With r2SCAN+rVV10, we obtain for a shorted capacitor of polar (Pca21) Hf0.5Zr0.5O2 (111) between Rh(111) electrodes (6 cation planes thick, ordered alloy, fcc Rh strained to fit the film, abrupt single-domain model, polarization counted from cubic fluorite, with 1/2 O removed and 1/2 N added for each outermost cation at its top interface, polarized toward the top interface, at the interface that the polarization points away from) (remark: not checked against measurements) an areal density of O(film)–Rh(electrode) contacts of 11.0 per nm², a minimum distance between O in the film and Rh in the electrode of 1.98 angstrom, a ⟨d⟩ of O(film)–Rh(electrode) contacts of 2.19 angstrom, an areal density of Zr(film)–Rh(electrode) contacts of 15.5 per nm², a minimum distance between Zr in the film and Rh in the electrode of 2.90 angstrom and a ⟨d⟩ of Zr(film)–Rh(electrode) contacts of 3.38 angstrom.